Simulation summary

Si(111), with one H on each top Si atom, etch step (*Si)3Si• + HCl(g) → (*Si)3SiCl + H(g) (the dangling bond taking Cl from HCl), 1.15 nm² cell by HSE06-D3(BJ)//r2SCAN+rVV10 (remark: this method missed its lab check on barriers; semilocal DFT tends to lower or remove radicals' barriers) → activation barrier (from the adsorbed state) 0.85 eV, transition-state energy (relative to the separated reactants) 0.61 eV, reverse barrier (from the adsorbed products) 0.36 eV
amorphous SiO2 with 4.1 Si-CH3 per nm², etch step (*O)2Si(CH3)2 + H2O(g) → (*O)2Si(CH3)(OH) + CH4(g) (H2O replacing CH3), at the Si that starts bonded to O at 1.64, O at 1.65, C at 1.84 and C at 1.85 Å, whose 1.85 Å bond breaks, 1.45 nm² cell by RPBE//r2SCAN+rVV10 (remark: r2SCAN+rVV10 missed its lab check on barriers; may include the release of crowding strain; one patch of a glass that a learned potential made; one site of one small amorphous model) → activation barrier (from the adsorbed state) 2.33 eV, transition-state energy (relative to the separated reactants) 2.29 eV, reverse barrier (from the adsorbed products) 3.30 eV
clean Si(001)-2×1, reaction GeH4(g) → GeH3* + H* (dissociative adsorption; GeH3 goes to the Ge atom and H to the Si atom) at neighbouring atoms of two dimers in one row (bare Si and bare Ge), 2.36 nm² cell by RPBE//r2SCAN+rVV10 (remark: r2SCAN+rVV10 missed its lab check on barriers; a state with two lone dangling bonds may have a lower, spin-polarized form) → activation barrier (from the adsorbed state) 0.38 eV, transition-state energy (relative to the separated reactants) 0.51 eV, reverse barrier 1.62 eV, overall barrier (largest rise from any state to a later one) 0.51 eV
a-Si3N4 slab terminated by NH2 (4.3 nm⁻²) and NH (4.3 nm⁻²), reaction [C5H7O2]* + Hf(NEtMe)4 → NEtMe* + [C5H7O2]Hf(NEtMe)3 (Hf(NEtMe)4 = tetrakis(ethylmethylamido)hafnium) at a full inhibitor layer of acetylacetone (enol) (bound by Hacac + NH2* → C5H7O2* + NH3; 3.4 per nm²), less one molecule per cell,, in-plane cell area 1.16 nm² by ωB97M-V//r2SCAN+rVV10 (remark: not checked against measurements; crowded by its periodic images; from a constrained structure, not a true saddle; its edge-sharing tetrahedra may be unusually reactive; one patch of a glass that a learned potential made; the slab has a lower form) → activation barrier (from the adsorbed state) 3.81 eV